Simulation summary

Q: What does DFT (PBEsol) give for the (101) surface plane of Nb5AlSn2 intermetallic (No. 140) (11.6 Å thick layer)?
A: The N(E) within ~0.2 eV of EF is 0.753 states/eV per atom.

Task: estimate the HSE06 hybrid DFT result for the (110) surface plane of indium nickel germanide (InNiGe) (No. 216) (8.4 Å thick layer) (remark: doubtful: it includes the strain energy of another functional's geometry).
Answer: γ_surf 1.0 J/m^2

Task: estimate the r2SCAN meta-GGA result for a neutral Pt vacancy defect (site 2 of 3) in Mg3RhPt2 intermetallic (No. 164) (48-atom supercell).
Answer: mean outward displacement of first-shell atoms from the defect site -0.049 Å and displacement d_max of the most displaced host atom 0.051 Å

Q: What does HISS give for a neutral O vacancy defect (site 10 of 10) in ordered Ta0.5Nb1.5O5 (No. 1) (28-atom supercell)?
A: The computed max. energy gap near EF is 2.606 eV and the computed E_LUMO − E_HOMO is 1.550 eV.

Q: What does r2SCAN meta-GGA give for Si substituting for Al (site 8 of 15) in Co4Al13 (Pnnm) (1 in 78)?
A: The unit-cell edge length a is 12.28 Å, the b-axis length is 14.33 Å, the lattice parameter c is 8.111 Å, the avg. dopant–NN distance (11 neighbors) is 2.587 Å and the change in cell volume per atom is -0.237 %.

Task: estimate the DFT-LDA result for Sn4GeSi9 (No. 8).
Answer: N(E) within ~0.4 eV of EF 0.181 states/eV per atom

Q: What does r2SCANh give for a Mn atom occupying a Ge lattice site in scheelite-type ZrGeO4 (1 out of 4)?
A: The computed max. energy gap near EF is 2.759 eV, the computed E_LUMO − E_HOMO is 2.759 eV, the total spin moment ms of the cell is 3 μB and the max. atomic spin moment ms is 2.591 μB.

Q: What does PET-OMat-S (machine-learned potential) give for Se substituting for S in RuPS (P21/c) (1 in 12)?
A: The energy of substitution is 0.5 eV.

Task: estimate the optPBE-vdW result for a neutral F vacancy defect (site 6 of 6) in TlHSnF6 (No. 1) (36-atom supercell).
Answer: total spin moment ms of the cell 1.002 μB and max. atomic spin moment ms 0.386 μB

Task: estimate the DFT (PBEsol) result for the (110) surface plane of YScIrNi intermetallic (No. 216) (4.6 Å thick layer).
Answer: γ_surf 1.3 J/m^2

Task: estimate the HSE06 hybrid DFT result for a Fe atom occupying a Cu lattice site in chalcopyrite CuAlSe2 (1 out of 8) (remark: doubtful).
Answer: computed max. energy gap near EF 1.299 eV
Experimentally, undoped CuAlSe2 (I-42d) has a band gap of 2.7 eV.

Task: estimate the vdW-DF2 result for Zr2ZnIn intermetallic (No. 47).
Answer: N(E) within ~0.2 eV of EF 0.756 states/eV per atom and mean Fermi speed 3.438 10⁵ m/s

Q: What does r2SCAN meta-GGA give for a Mo atom occupying a Ta lattice site in tantalum iridium silicide (TaIrSi) (No. 62) (1 out of 8)?
A: The unit-cell edge length a is 6.387 Å, the b-axis length is 3.779 Å, the lattice parameter c is 7.261 Å, the avg. dopant–NN distance (15 neighbors) is 2.936 Å and the change in cell volume per atom is -0.453 %.

Q: What does HSE12s give for TaAu2 intermetallic (No. 65)?
A: The N(E) within ~0.4 eV of EF is 0.259 states/eV per atom.

Q: What does mBEEF give for Si substituting for Al in Ni2AlO4 (I41/amd) (1 in 4)?
A: The N(E) within ~0.4 eV of EF is 0.363 states/eV per atom, the spin polarization P close to the Fermi level is 94.92 %, the total spin moment ms of the cell is 13 μB and the max. atomic spin moment ms is 1.452 μB.

Q: What does r2SCAN meta-GGA give for Pd2Cd5In (P3m1)?
A: The N(E) within ~0.4 eV of EF is 0.299 states/eV per atom.

Q: What does vdW-DF-C09 give for the (10-10) surface plane of Ca2HfIr3 intermetallic (No. 194) (14.7 Å thick layer) (remark: doubtful)?
A: The N(E) within ~0.2 eV of EF is 0.652 states/eV per atom.

Q: What does HSE06 hybrid DFT give for a CrAsTe(100) slab (No. 29) (9.4 Å thick layer)?
A: The average distance from each atom to its closest neighbor is 2.541 Å, the extent of the slab's atomic coordinates along the surface normal is 7.965 Å and the separation of the closest pair of atoms is 2.471 Å.

Q: What does DFT-LDA give for a Sb atom occupying a Sn lattice site (site 3 of 3) in ordered Sn0.375Ge0.625 (No. 8) (1 out of 12)?
A: The N(E) within ~0.4 eV of EF is 0.164 states/eV per atom.

Q: What does DFT (PBEsol) give for a neutral Bi-on-Ca antisite (next to 5 Ag, 3 Bi and 6 Ca) in Ca4Ag3Bi intermetallic (No. 166) (32-atom supercell)?
A: The mean outward displacement of first-shell atoms from the defect site is -0.020 Å and the displacement d_max of the most displaced host atom is 0.310 Å.

Task: estimate the r2SCAN meta-GGA result for the (0001) surface of Au3Cu3Ga (P63/m) (11.2 Å film).
Answer: N(E) within ~0.2 eV of EF 0.318 states/eV per atom

Task: estimate the WC result for the (100) surface of BaMgS2 (Pmmn) (12.5 Å film) (remark: doubtful: it includes the strain energy of another functional's geometry).
Answer: γ_surf 0.6 J/m^2

Task: estimate the vdW-DF-C09 result for Co2Ni3Cu2 intermetallic (No. 8) (remark: doubtful: it includes the strain energy of another functional's geometry).
Answer: E_f 0.1 eV/atom

Q: What does HSE06 hybrid DFT give for a neutral Zn-on-Ga antisite in BaZnGa (P63/mmc) (24-atom cell, from the pure elements) (remark: doubtful: it includes the strain energy of another functional's geometry)?
A: The defect formation enthalpy ΔHf is 0.5 eV.